amorphous In-Ga-Zn oxide (In:Ga:Zn = 3:2:1), In atom (neighbours O at 2.07, 2.12, 2.15 and 2.20 Å; nearest metal Ga at 2.94 Å; 1.98 Å from the defect) with the most spin in its sphere at an O vacancy with one H 2.8 Å away (charge 0; as H on metal; the missing O was bonded to 1 In, 1 Ga and 2 Zn; the metals nearest to the vacant site are Ga at 2.0 Å, In at 2.0 Å, Zn at 2.2 Å, Zn at 2.5 Å and In at 3.6 Å)
functional: r²SCAN
remark: not checked against measurements; a learned potential made the glass; it may ionize in a larger cell; this method's Ga and In couplings were 30 to 70% too small in two measured radicals; the isotropic part lacks core polarization; this form is never the stable one in HSE06
isotropic ¹¹⁵In hyperfine coupling: 2039 MHz
principal ¹¹⁵In hyperfine value (smallest in size): 1984 MHz
principal ¹¹⁵In hyperfine value (middle in size): 1989 MHz
principal ¹¹⁵In hyperfine value (largest in size): 2143 MHz